## tetragonal Cs4CrTe4 (I-42m)
PBEsol+DMFT results
largest lasting moment of a d shell in the paramagnet: 2.595 μB
largest instantaneous moment of a d shell: 2.986 μB

## tetragonal LaMn2GeSi (I4mm), rhenium atom occupying a manganese lattice site (Re_{Mn}), substitution level 1/10
PBEsol+DMFT results
largest lasting moment of a d shell in the paramagnet: 3.330 μB
largest instantaneous moment of a d shell: 3.535 μB

## Nb3ON2 (P4/mmm)
PBEsol+DMFT results
largest lasting moment of a d shell in the paramagnet: 0.088 μB
largest instantaneous moment of a d shell: 1.608 μB
mass enhancement of the quasiparticles: 1.097

## tetragonal Mg2MnAu9 (P4/mmm), neutral nitrogen interstitial (N_{i}), calculated in a cell of 24 atoms
PBEsol+DMFT results
largest lasting moment of a d shell in the paramagnet: 3.917 μB
largest instantaneous moment of a d shell: 3.981 μB

## hexagonal MoCo5(10-10) surface (P-62m), 3.8 Å thick
PBEsol+DMFT results
largest lasting moment of a d shell in the paramagnet: 1.156 μB
largest instantaneous moment of a d shell: 1.839 μB
mass enhancement of the quasiparticles: 3.248

## tetragonal TbFe2Si2 (I4/mmm), neutral nitrogen interstitial (N_{i}), calculated in a cell of 25 atoms
PBEsol+DMFT results
remark: not the ground state
largest lasting moment of a d shell in the paramagnet: 0.314 μB
largest instantaneous moment of a d shell: 1.692 μB

## WFe2Al (P4/mmm)
PBEsol+DMFT results
largest lasting moment of a d shell in the paramagnet: 0.363 μB
largest instantaneous moment of a d shell: 1.725 μB
mass enhancement of the quasiparticles: 1.494

## MgO (Fm-3m), Co substituting for Mg, 1 in 27
PBEsol+DMFT results
largest lasting moment of a d shell in the paramagnet: 2.872 μB
largest instantaneous moment of a d shell: 2.893 μB

## tetragonal Ca2PtNiN (P4/mmm)
PBEsol+DMFT results
largest lasting moment of a d shell in the paramagnet: 0.169 μB
largest instantaneous moment of a d shell: 0.958 μB

## monoclinic Ti2ZrMoSe3S5 (Cm)
PBEsol+DMFT results
largest lasting moment of a d shell in the paramagnet: 1.151 μB
largest instantaneous moment of a d shell: 2.060 μB

## tetragonal Hf2TiCrN4 (I-4m2), neutral chromium-site vacancy (V_{Cr}), calculated in a cell of 32 atoms
PBEsol+DMFT results
largest lasting moment of a d shell in the paramagnet: 2.923 μB
largest instantaneous moment of a d shell: 3.197 μB

## Heusler Co2MnGa (Fm-3m), Zn substituting for Mn, 1 in 8
PBEsol+DMFT results
largest lasting moment of a d shell in the paramagnet: 3.343 μB
largest instantaneous moment of a d shell: 3.547 μB